Relaxed structures from a DFT study of the aqueous cleavage of the Si-O bond of Si(OH)2F-OSi(OH)3 (a cluster model of SiO2) by F⁻; 1 further explicit water

They can include metastable forms and fragments. Learned potentials proposed many of the starting structures.

The reactants' complex (2 F, 7 H, 7 O and 2 Si atoms, charge -1, singlet), relaxed in B3LYP-D4 in a continuum of water:
18
pbc="F F F"
O -1.799 1.331 -0.596
Si -0.289 1.102 -1.162
O -0.337 1.63 -2.704
O 0.844 1.916 -0.32
O 0.081 -0.499 -1.134
Si 0.476 -1.814 -0.282
O 1.283 -2.904 -1.181
O 1.249 -1.47 1.085
F -0.9 -2.588 0.042
F 0.918 0.829 2.009
O -1.7 0.789 2.05
H -1.902 1.142 0.376
H 0.455 1.542 -3.255
H 0.973 1.586 0.618
H 2.196 -2.713 -1.446
H 1.14 -0.548 1.507
H -1.978 -0.118 2.25
H -0.709 0.785 2.143

The products' complex (2 F, 7 H, 7 O and 2 Si atoms, charge -1, singlet), relaxed in B3LYP-D4 in a continuum of water:
18
pbc="F F F"
O -0.03 -1.713 1.232
Si -1.525 -1.355 0.677
O -2.62 -2.281 1.465
O -1.726 -1.806 -0.891
O -1.893 0.22 0.914
Si 1.316 1.152 -0.703
O 1.918 -0.137 0.204
O 2.005 1.583 -2.16
F 0.266 0.025 -1.488
F 2.344 2.26 0.098
O -0.061 1.931 -0.117
H 0.729 -1.174 0.89
H -2.688 -2.202 2.427
H -1.13 -1.32 -1.489
H 2.593 0.12 0.85
H 1.634 1.111 -2.919
H -1.263 0.898 0.555
H 0.131 2.688 0.455

An intermediate (2 F, 7 H, 7 O and 2 Si atoms, charge -1, singlet), relaxed in B3LYP-D4 in a continuum of water:
18
pbc="F F F"
O 1.774 1.016 -0.973
Si 1.773 -0.25 0.056
O 1.852 -1.707 -0.704
O 3.177 -0.224 0.9
O 0.482 -0.18 1.043
Si -1.155 -0.497 0.916
O -1.767 -1.96 1.448
O -2.115 0.69 0.197
F -1.439 0.16 2.464
F -0.928 -1.162 -0.681
O -0.621 2.055 -1.658
H 0.9 1.402 -1.254
H 0.985 -2.013 -1.02
H 3.474 0.621 1.269
H -1.774 -2.64 0.76
H -2.486 1.316 0.835
H -0.888 1.785 -2.55
H -1.245 1.588 -1.05
